Computed values

crystal, space group, system, method, remark, surface energy σ [J m-2]
Ta4Co5, I4/mmm, "(100) surface, 8.0 Å film", hybrid DFT (HSE06), doubtful: it includes the strain energy of another functional's geometry, 3.25
Ga2BP3, P3m1, "(11-20) surface, 5.4 Å film", PET-OMat-S (machine-learned potential), -, 0.65
trigonal Hf2NiCu3Al2 intermetallic, P3m1, "(11-20) slab, 6.2-Å-thick slab", r²SCAN+rVV10, doubtful: it includes the strain energy of another functional's geometry, 2.31
hexagonal Al3As2Sb, P6_3mc, "(10-10) slab, 3.6-Å-thick slab", r²SCAN+rVV10, doubtful: it includes the strain energy of another functional's geometry, 0.64
L12 titanium trialuminide, Pm-3m, "(111) slab, 11.4-Å-thick slab", OFR2, -, 1.06
orthorhombic La2AgCu intermetallic, Pmn2_1, "(100) slab, 4.7-Å-thick slab", DFT (r2SCAN), -, 0.92
tetragonal Ni4Zn3Ge (nickel zinc germanide), I4/mmm, "(100) slab, 9.6-Å-thick slab", DFT-PBEsol, -, 1.62
orthorhombic KZrF5 (potassium zirconium fluoride), Immm, "(100) slab, 10.4-Å-thick slab", DFT-PBEsol, -, 0.29
monoclinic LiAlSi2O6, C2/c, "(001) slab, 4.9-Å-thick slab", DFT-PBEsol, -, 1.51
SrCuMnSe3, Cmcm, "(110) surface, 7.5 Å film", DFT-PBEsol, -, 0.46
Au2In3, P63/mmc, "(0001) surface, 13.2 Å film", DFT (r2SCAN), -, 0.67
orthorhombic YNiAl2 intermetallic, Cmmm, "(100) slab, 10.4-Å-thick slab", hybrid DFT (HSE06), doubtful: it includes the strain energy of another functional's geometry, 1.63
Al2Si2O7, C2/m, "(010) surface, 12.2 Å film", vdW-DF3-opt2, doubtful: it includes the strain energy of another functional's geometry, 1.45
LaCoC2, Cc, "(010) surface, 8.1 Å film", DFT-PBEsol, -, 1.40
monoclinic HgZn4SeTe4, Cm, "(010) slab, 8.6-Å-thick slab", PBEsol+D3(BJ), doubtful: it includes the strain energy of another functional's geometry, 0.58
hexagonal Sc2Co3Al intermetallic, P6_3/mmc, "(10-10) slab, 4.3-Å-thick slab", MACE-MPA-0 (machine-learned potential), -, 1.74